r2SCAN meta-GGA gives monoclinic Cd2 Hg1 S2 Te1 (Cm, No. 8) an average volume per atom of 28.5 Å^3/atom.
r2SCAN+SOC predicts that trigonal Al1 Mg6 Pd2 (P-3m1, No. 164) has a heat of formation of -0.31 eV/atom.
DFT (PBEsol) predicts that cubic La4 O1 (Pm-3m, No. 221) (remark: without LO-TO splitting) has a top zone-centre optical mode of 285 cm-1.
HSE06 hybrid DFT gives monoclinic Ga1 Li1 S1 Te1 (Cc, No. 9) (remark: doubtful) an electron band mass of 0.30 m0.
optPBE-vdW predicts that VPt2Se4Te2 (C2/m) has an average volume per atom of 23.9 Å^3/atom.
r2SCAN meta-GGA gives orthorhombic C1 N1 Ru1 Ti3 (Imm2, No. 44) a heat of formation of -0.84 eV/atom.
DFT (PBEsol) gives In2Al5Sb7 (R3m) (on the lattice of In2Ga5Sb7) a calculated electronic band gap of 0.60 eV.
BEEF-vdW gives rhombohedral MoS2 (+1.5% uniaxial strain along [11-20]) a calculated electronic band gap of 1.06 eV.